[r²SCAN-D4//ωB97X-D3(BJ)] SnBr2⁻ + H dissociation channel of electron attachment to an isolated SnHBr2 molecule (remark: not checked against measurements): thermochemical threshold at 0 K = -0.59 eV
[B2GP-PLYP-D3(BJ)//ωB97X-D3(BJ)] reaction CF3CHF(g) + e⁻ → C2HF3(g) + F⁻(g), parent molecule: 1,2,2,2-tetrafluoroethyl radical (remark: not checked against measurements): thermochemical threshold at 0 K = -0.49 eV
[PBE0-D3(BJ)//ωB97X-D3(BJ)] the gas-phase ion-pair formation e⁻ + WCp(CO)2(NO) → W(CO)2(NO)⁺ + Cp⁻ + e⁻ (remark: not checked against measurements): thermochemical threshold at 0 K = 10.87 eV
[ωB97M-V//ωB97X-D3(BJ)] gas-phase DI process e⁻ + GaCl(OH)2 → 2e⁻ + GaCl(OH)⁺ + OH (remark: not checked against measurements): thermochemical threshold at 0 K = 12.20 eV
[ωB97M-V//ωB97X-D3(BJ)] gas-phase CO⁺ formation via e⁻ + MnCl(CO) → MnCl + CO⁺ + 2e⁻ (remark: not checked against measurements; unsure, as CCSD(T) disagrees): thermochemical threshold at 0 K = 14.81 eV
[ωB97M-V//ωB97X-D3(BJ)] the gas-phase dissociative ionization e⁻ + CuH(dmap) → Cu(dmap) + H⁺ + 2 e⁻, dmap: 1-dimethylamino-2-propoxo (remark: not checked against measurements): thermochemical threshold at 0 K = 15.76 eV
[PBE0-D3(BJ)//ωB97X-D3(BJ)] ionizing collision of an electron with a free WHF5 molecule producing WHF4 + F⁺ + 2e (remark: not checked against measurements): thermochemical threshold at 0 K = 21.73 eV
[ωB97M-V//ωB97X-D3(BJ)] gas-phase DI process e⁻ + GaH(NH3) → 2e⁻ + GaH⁺ + NH3 (remark: not checked against measurements): thermochemical threshold at 0 K = 8.82 eV
[r²SCAN-D4//ωB97X-D3(BJ)] the gas-phase dissociative electron attachment e⁻ + CoCl(CO)3 → Co(CO)3⁻ + Cl (remark: not checked against measurements; the double hybrid and the other functionals disagree; a ground state's spin is unsure): thermochemical threshold at 0 K = 1.26 eV
[r²SCAN-D4//ωB97X-D3(BJ)] reaction ZnCl2(g) + e⁻ → ZnCl(g) + Cl⁻(g) (remark: not checked against measurements): thermochemical threshold at 0 K = 0.79 eV
[PBE0-D3(BJ)//ωB97X-D3(BJ)] gas-phase dissociative electron attachment e⁻ + SnMeCl → SnMe + Cl⁻ (remark: not checked against measurements): thermochemical threshold at 0 K = 0.46 eV
[B2GP-PLYP-D3(BJ)//ωB97X-D3(BJ)] gas-phase dissociative ionization e⁻ + AlMe(NMe2)2 → AlMe(NMe2) + NMe2⁺ + 2 e⁻ (remark: not checked against measurements; a ground state's spin is unsure; the ion is taken intact, though it has a lower isomer): thermochemical threshold at 0 K = 12.72 eV
[PBE0-D3(BJ)//ωB97X-D3(BJ)] gas-phase dissociative ionization e⁻ + SiEtCl2 → SiCl2⁺ + C2H5 + 2 e⁻ (remark: not checked against measurements): thermochemical threshold at 0 K = 11.46 eV
[PBE0-D3(BJ)//ωB97X-D3(BJ)] gas-phase dissociative ionization e⁻ + Ti(NCO)(OMe)3 → Ti(OMe)3 + NCO⁺ + 2 e⁻ (remark: not checked against measurements): thermochemical threshold at 0 K = 16.05 eV
[ωB97M-V//ωB97X-D3(BJ)] the gas-phase dissociative electron attachment e⁻ + AlCl(OH2) → Al(OH2) + Cl⁻ (remark: not checked against measurements; a structure keeps a stray imaginary mode): thermochemical threshold at 0 K = 1.72 eV
[B2GP-PLYP-D3(BJ)//ωB97X-D3(BJ)] gas-phase ion-pair formation e⁻ + Ru(chd)(CO)3 → Ru(CO)3⁻ + chd⁺ + e⁻, chd: 1,3-cyclohexadiene (remark: not checked against measurements): thermochemical threshold at 0 K = 9.02 eV
[CCSD(T)//ωB97X-D3(BJ)] gas-phase ion-pair formation e⁻ + tBuNHNH2 → (CH3)3CNNH2⁺ + H⁻ + e⁻, parent molecule: tert-butylhydrazine (remark: not checked against measurements): thermochemical threshold at 0 K = 9.23 eV
[PBE0-D3(BJ)//ωB97X-D3(BJ)] the gas-phase ion-pair formation e⁻ + NbFCl4 → NbFCl3⁺ + Cl⁻ + e⁻ (remark: not checked against measurements): thermochemical threshold at 0 K = 7.41 eV
[r²SCAN-D4//ωB97X-D3(BJ)] the gas-phase dissociative ionization e⁻ + CF3SO3H → CF3SO2⁺ (as loosely held pieces) + OH + 2 e⁻, parent molecule: trifluoromethanesulfonic acid (remark: not checked against measurements): thermochemical threshold at 0 K = 13.11 eV
[PBE0-D3(BJ)//ωB97X-D3(BJ)] gas-phase ion-pair formation e⁻ + Zr(NHMe)4 → Zr(NHMe)3⁺ + NHMe⁻ + e⁻ (remark: not checked against measurements): thermochemical threshold at 0 K = 8.84 eV
[B2GP-PLYP-D3(BJ)//ωB97X-D3(BJ)] ionizing collision of an electron with a free SFBr molecule producing SF + Br⁺ + 2e (remark: not checked against measurements): thermochemical threshold at 0 K = 13.86 eV
[PBE0-D3(BJ)//ωB97X-D3(BJ)] the gas-phase dissociative ionization e⁻ + GaMe2(OAc) → GaMe(OAc)⁺ + CH3 + 2 e⁻ (remark: not checked against measurements): thermochemical threshold at 0 K = 9.57 eV
[PBE0-D3(BJ)//ωB97X-D3(BJ)] gas-phase ion-pair formation e⁻ + SiH(NMe2)3 → Si(NMe2)3⁺ + H⁻ + e⁻ (remark: not checked against measurements): thermochemical threshold at 0 K = 8.19 eV
[PBE0-D3(BJ)//ωB97X-D3(BJ)] the gas-phase ion-pair formation e⁻ + ScH2(OH) → ScH(OH)⁺ + H⁻ + e⁻ (remark: not checked against measurements): thermochemical threshold at 0 K = 8.63 eV